Calculated properties

formula; system; functional; remark; C11 (2D, monolayer) [N/m]; C12 (2D, monolayer) [N/m]
antiparallel ZrSe2 bilayer undergoing an interlayer translation from the AbC AcB to the AbC BaC registry; stacking listed bottom to top, anions in uppercase; r2SCAN+rVV10; not checked against measurements; 72.7; 13.8
2L WS2 (R-type, AbA BcB → AbA CaC sliding); biaxial strain of -2%, stacking sequence read from the bottom up, capital letters denote anions; DFT-LDA; not checked against measurements; 183.9; 36.1
bilayer H-MoTe2 at 0° twist with one layer sliding from the AbA BcB to the AbA CaC configuration; stacking listed bottom to top, anions in uppercase; DFT-LDA; not checked against measurements; 96.5; 20.2
α-In2Se3 homobilayer (both tetrahedrally coordinated sides at the interface) switching from AcBbA BcCaB to AcBbA CaAbC by interlayer sliding; out-of-plane pressure of 0.5 GPa, stacking labeled bottom to top, anions in uppercase; DFT-LDA; not checked against measurements; 71.7; 30.3
2L MoS2 (R-type, AbA BcB → AbA CaC sliding); stacking listed bottom to top, anions in uppercase; DFT-LDA; not checked against measurements; 146.7; 33.5
2L MoSe2 (R-type, AbA BcB → AbA CaC sliding); biaxial strain of -4%, stacking sequence read from the bottom up, capital letters denote anions; DFT-LDA; not checked against measurements; 169.9; 32.4
antiparallel PtS2 bilayer undergoing an interlayer translation from the AbC AcB to the AbC BaC registry; out-of-plane pressure of 4 GPa, stacking labeled bottom to top, anions in uppercase; DFT-LDA; not checked against measurements; 89.9; 24.9
parallel InSe bilayer along the AbbA BccB → AbbA CaaC sliding path; biaxial strain of +4%, stacking sequence read from the bottom up, capital letters denote anions; DFT-LDA; not checked against measurements; 45.0; 8.9
antiparallel PtSe2 bilayer undergoing an interlayer translation from the AbC AcB to the AbC BaC registry; out-of-plane pressure of 1 GPa, stacking labeled bottom to top, anions in uppercase; r2SCAN+rVV10; not checked against measurements; 81.9; 22.9